At the r2SCAN level, B at the fcc Rh Σ9 (114)[1-10] symmetric tilt GB (site of lowest segregation energy, one solute atom per 1.23 nm²) shows a minimum B-Rh distance from the solute of 2.03 angstrom, a Bader charge on the B solute atom of 0.25 e and a volume of the Voronoi polyhedron around the B solute of 8.9 Å³.